First-principles data

formula	space group	case	theory	result
tetragonal Cr8N	No. 136	with the lattice vectors of V8N	DFT-PBEsol	elastic tensor component C33 317.7 GPa; elastic tensor component C44 76.67 GPa; VRH Poisson's ratio 0.261; isotropic aggregate VP 6.378 km s⁻¹; polycrystalline shear wave velocity 3.626 km s⁻¹; θD^el 522.4 K
rhombohedral SrLa2RuO6	No. 148	-	SevenNet-l3i5 (machine-learned potential)	softest optical mode frequency at q = 0 (negative if unstable) 109.9 cm^-1
Zr3IrCoNiAl3	P-62m	-	mBEEF	density of electronic states g(E) within roughly 0.4 eV on either side of the Fermi level 0.488 states/eV per atom; energy per atom referenced to the P-6 atomic arrangement -0.006 meV/atom
Ga2TeSe4	I4/m	+2% uniaxial strain along [001], other dimensions held	DFT (LDA)	hole effective mass mh* harmonically averaged over directions 1.114 m0